r2SCAN meta-GGA run on Nb2Hf2C3 (space group C2/m) finished: optical dielectric constant (real part, 633 nm) = 2.5, imaginary part of the relative permittivity at 633 nm = 17
r2SCAN meta-GGA run on Fe2MnV (space group F-43m) finished: optical dielectric constant (real part, 633 nm) = 6.1, imaginary part of the relative permittivity at 633 nm = 29